DFT results

Crystal & Space group & Functional & Result \\
\hline
TaN & Pm & r2SCAN meta-GGA & net magnetization 0.00 μB/atom \\
GeSe (germanium(II) selenide) & Pnma & r2SCAN+rVV10 & shear modulus 19 GPa; modulus of elasticity 46 GPa \\